Calculated properties

When the protonolysis reaction SiH(OCH₃)₃(g) + H₂(g) → SiH₂(OCH₃)₂(g) + CH₃OH(g) is calculated with transition-state theory with Eckart tunneling on r2SCAN-D4//ωB97X-D3(BJ) (remark: the same calculation in ωB97M-V missed its lab check on rates), the log10 k_HPL at 100 °C (k in cm³/molecule/s) is -41.8, the log10 k_HPL at 200 °C (k in cm³/molecule/s) is -35.6, the log10 k_HPL at 300 °C (k in cm³/molecule/s) is -31.6 and the log10 k_HPL at 400 °C (k in cm³/molecule/s) is -28.7.
When the point defect Cuᵢ in rutile germanium(IV) oxide (at the lowest point of the migration energy curve) is calculated with HSE06 (remark: a rival form or path lies close; not checked against measurements), the lowest of the three principal elastic dipole components, charge +1, Fermi level pinned to the VBM (positive = lattice dilation) is 11.9 eV, the median eigenvalue of Pij for q = +1 and EF = Ev (positive = lattice expansion) is 21.0 eV and the highest elastic dipole principal value for the defect with charge +1, Fermi level at the top of the valence band (expansion positive) is 21.0 eV.
When an ordered monolayer of the phosphonic acid C11H26NO3P (R-PO(OH)2 → RPO3H* + H*, R = 11-aminoundecyl, H* on a surface anion) on bare α-Al2O3(0001) (3.41 molecules per nm², 2 per cell) is calculated with r2SCAN+rVV10 on rev-vdW-DF2 geometries (remark: not checked against measurements; protons moved, so the layer isn't quite the equation's product; includes a rearrangement of the surface), the reaction energy per molecule relative to the uncoated surface and gas-phase molecules (negative = favorable) is -4.65 eV.
When the Ta_Hf–Sc_Hf complex in m-hafnium(IV) oxide (charge +1, spin 1/2, about C1 symmetry, nucleus: Sc with 7 O at 2.05 to 2.31 Å, part of the defect, 2.19 Å from the atom with the most spin) is calculated with DD-PBE0 on HSE06 geometries (remark: not checked against measurements), the e²qQ/h of ⁴⁵Sc is -14.1 MHz.
When a surface Pt atom (bonded to 2 H and 9 Pt; 0.1 Å above the adsorbate-free surface's top heavy atom; one of 2 alike) beside reacted Si2H6 (split into 2 × SiH (on Pt) and 4 × H (on Pt)) on pristine Pt(111) (adsorption density 0.94 nm⁻²) is calculated with r2SCAN+rVV10 (remark: other products may be lower), the smallest bond length d(Pt–H) is 1.85 Å, the largest bonded Pt–H distance is 1.87 Å, the d_min(Pt–Pt) is 2.69 Å and the largest bond length d(Pt–Pt) is 2.87 Å.
We ran RPBE//rev-vdW-DF2 on Ir(acac)(CO)2 adsorbed on Ir(111) precovered with 5.0 C2H5 per nm² (1.61 nm² cell, acac: acetylacetonate) (remark: a rough estimate, and no saddle) and found that its penetration energy of the molecule through the preadsorbed layer vs. gas phase is 3.70 eV.
We ran PBE0-D3(BJ) on r2SCAN+rVV10 geometries on the reaction Si-O + H2 → Si-H + H-O of one molecule with one Si-O bond in a-SiOₓ (x = 1.5, Si₄₄O₆₆ model) (for a single 1.66 Å bond selected for its low transition-state energy, attacked Si coordinated by 2 O and 2 Si, leaving O by 2 Si, Si–O–Si angle 147°) (remark: barely checked against measurements; the glass is a bond-switching model; probably about 0.2 eV too low, to judge by coupled cluster on molecules) and found that its transition-state energy relative to the gas-phase molecule and pristine glass is 1.78 eV and its Ea (from the molecule's lowest state next to the bond) is 1.94 eV.
When the Hᵢ–Sn_Ge complex in germanium (Ge) (at the measured lattice, charge 0, spin 1/2, about C3v symmetry, nucleus: Ge with 4 Ge at 2.45 Å, 6.26 Å from the atom with the most spin, mean of 3 alike) is calculated with r2SCAN on HSE06 geometries (remark: this charge is never the stable one; sensitive to the k-mesh), the N↑ − N↓ in the atom's Voronoi cell is 0.013 electrons.
We ran a mean-field microkinetic model on r2SCAN+rVV10//rev-vdW-DF2 (worse than guessing on published processes) on Rh growth on the Rh(211) surface by thermal ALD with Rh(acac)3/O₃/H₂ cycles (doses: 10 Pa for 2 s then 100 Pa for 10 s then 100 Pa for 10 s, with 5 s purges, acac: acetylacetonate) (remark: this model missed its lab check; every site acts as a step edge in the model; the model has no sink for the precursor's carbon, so any that stays limits growth; saturation is unsure, as dense layers rebuild the surface; the slab's lower magnetic state isn't used) and found that its minimum temperature of the ALD window, scanned from 50 to 400 °C is 175 °C.
When Zn₂SnO₄ (P₄₁₂₂):Sb_Zn 12.5%, 3.1×10²¹ cm⁻³ (neutral dopant in a periodic supercell, site coordinated by 4 O, undoped r2SCAN lattice parameters, site symmetry 2, without SOC) is calculated with TASK on r2SCAN geometries (remark: not checked against measurements), the electron Fermi energy (EF − Ec) with the donors replaced by host atoms and their electrons compensated by jellium is 1.843 eV.
When an ordered monolayer of the thiol C6H6S (R-SH → RS* + ½ H2, R = phenyl) on adsorbate-free RuAl(110) (packing density 3.19 molecules/nm², 2 per supercell) is calculated with BEEF-vdW on rev-vdW-DF2 geometries (remark: not checked against measurements; r2SCAN+rVV10's magnetism here may be an artefact; a ring has leant over, and binds through its carbons), the reaction energy per molecule relative to the uncoated surface and gas-phase molecules (negative = favorable) is -1.97 eV.
When a loss peak (mostly the umbrella of CH3 bonded to Si) in the infrared difference spectrum (after less before, reacting groups only, field normal to the surface, 20 cm-1 line width) of the step O-SiMe3* + ZnEt2 → O-ZnEt* + SiMe3Et (earlier: SiMe3(NMe2) binds at O-H and loses NMe2 as HNMe2) on hydroxylated (101) face of α-cristobalite SiO₂ with 4.9 OH nm⁻² present as single silanols (1.6 nm² surface cell) is calculated with r2SCAN+rVV10 (remark: such values missed their lab check in r2SCAN+rVV10; the product may have lower forms), the ω_harm is 1274 cm^-1.
We ran LAK on r2SCAN geometries on a Zn atom (bonded to 4 O; to 5 O without the defect; 2.27 Å from the defect) at an O vacancy (charge +2; the missing O was bonded to 1 In and 3 Zn; nearest metals Zn at 2.2 Å, In at 2.2 Å, Zn at 2.3 Å, Zn at 2.3 Å and In at 2.8 Å) in amorphous mixed oxide of indium, gallium and zinc in the atomic proportions 5:1:3 (remark: such values missed their lab check; a learned potential made the glass) and found that its ⁶⁷Zn quadrupole coupling constant (C_Q) is 12.7 MHz.
When an O atom (neighbours Zn at 1.92 Å (which has 4 O), In at 2.07 Å (6 O), In at 2.09 Å (5 O)) in amorphous In-Zn-O with In:Zn = 2:1 (defect-free, melt-quenched sample 4) is calculated with LAK ΔSCF on r2SCAN geometries (remark: not checked against measurements; a learned potential made the glass), the ΔEB(O 1s) with respect to the pristine-film O average is -0.59 eV.
We ran LAK on r2SCAN geometries on an O atom (bonded to 2 Ga and 1 Zn; 2.72 Å from the defect) at interstitial H (charge -1; as a hydroxyl; nearest metals Zn at 2.4 Å, Ga at 2.4 Å, Ga at 2.6 Å, Ga at 2.8 Å and Zn at 3.1 Å) in amorphous mixed oxide of indium, gallium and zinc in the atomic proportions 1:3:6 (remark: such values missed their lab check; a learned potential made the glass; metals trap two of the electrons, and in HSE06 such forms are almost never as stable as charge +1) and found that its ¹⁷O quadrupole coupling C_Q (eQV_zz/h) is 4.64 MHz.
When a single Si atom on free-standing monolayer 1H-WSe₂ with two Se vacancies, one per face, as close together as possible is calculated with transition-state theory on RPBE-D3(0) on r2SCAN+rVV10 geometries (remark: not checked against measurements; bonds of the sheet break open; only between two bound sites, not for getting free; leaving the opening costs more; rough, by a factor of ten or more; no tunnelling), the decadic logarithm of the rate coefficient in s⁻¹ for surmounting the through-sheet barrier from the landing site at 25 °C is -16.0 and the decadic logarithm of the rate coefficient in s⁻¹ for surmounting the through-sheet barrier from the landing site at 400 °C is 0.1.